| Compound | Space group | Theory | ion-clamped dielectric constant (r²SCAN) |
|---|---|---|---|
| K2HgTe2 | I4/mmm, tetragonal | r2SCAN | 3.82 |